* Pt (Fm-3m), Br migration by the interstitial mechanism: r2SCAN (remark: not checked against measurements; run without spin, though r2SCAN would give the crystal moments; the small cell strains the interstitial, raising its energy; the small cell strains the saddle, raising its energy) migration barrier for 3D diffusion without ZPE correction 0.48 eV, activation barrier for 3D migration including zero-point vibrational energy 0.46 eV
* vanadium carbide VC (Fm-3m, no. 225), diffusion of interstitial fluorine, in its equilibrium configuration F kicks out a host C atom and occupies its site: r2SCAN (remark: not checked against measurements; run without spin, though r2SCAN would give the crystal moments; the small cell strains the saddle, raising its energy; a lower path may have been missed) migration barrier for 3D diffusion without ZPE correction 4.00 eV, activation barrier for 3D migration including zero-point vibrational energy 4.01 eV
* TaN (P-62m), Ar migration by the interstitial mechanism, on the way Ar takes a site of N and pushes that atom out: PBEsol on rescaled r2SCAN geometries (remark: not checked against measurements; the small cell strains the interstitial, raising its energy; the small cell strains the saddle, raising its energy; a lower path may have been missed) migration barrier for 3D diffusion without ZPE correction 3.57 eV, ZPE-corrected 3D migration barrier (ZPE from r2SCAN) 3.56 eV
* Ni2Al3 intermetallic (P-3m1, no. 164), diffusion of interstitial phosphorus, in its equilibrium configuration P kicks out a host Al atom and occupies its site: r2SCAN+rVV10 on rescaled r2SCAN geometries (remark: not checked against measurements) migration barrier for 3D diffusion without ZPE correction 2.86 eV, ZPE-corrected 3D migration barrier (ZPE from r2SCAN) 2.85 eV
* Ta4N5 (I4/m), H migration by the interstitial mechanism: r2SCAN+rVV10 on rescaled r2SCAN geometries (remark: not checked against measurements) migration barrier for 3D diffusion without ZPE correction 2.07 eV, ZPE-corrected 3D migration barrier (ZPE from r2SCAN) 1.99 eV